DFT results

compound	space group	case	method	result
Pb2ZrTiO6	I4mm	+2% uniaxial strain along [100]	PET-OMat-S (machine-learned potential)	volume 14.0 Å³ per atom
In2TeP	Imma, orthorhombic	-	MACE-MPA-0 (machine-learned potential)	lowest optical phonon at the zone centre (negative if imaginary) 34.66 cm⁻¹
NbSiC2	P3m1	-	PET-MAD-S 1.6 (machine-learned potential)	lowest optical phonon at the zone centre (negative if imaginary) 101.4 cm⁻¹
In5Ga3Te8	C2, monoclinic	-	GGA-PBEsol	energy of formation -0.24 eV per atom